{"formula": "InLaS3", "sg": "Pnma, no. 62", "xc": "DD-RSH-CAM with spin-orbit coupling", "computed band gap [eV]": 1.96}
{"formula": "Ge3La8STe4", "sg": "R-3m, no. 166", "case": "neutral vacant Te site, at the Te-rich extreme", "xc": "r2SCAN+rVV10", "formation energy [eV]": 4.59}
{"formula": "BLi3N2", "sg": "P2_1/c, no. 14", "xc": "r²SCAN", "depth of the self-trapped electron's level [eV]": 1.99, "electron self-trapping energy [eV]": 0.42, "self-trapping energy of an electron on a metal or metalloid [eV]": 0.42}
{"formula": "B6Lu2Rh9", "sg": "P6/mmm, no. 191", "xc": "r²SCAN", "shear modulus [GPa]": 110, "Young's modulus [GPa]": 283}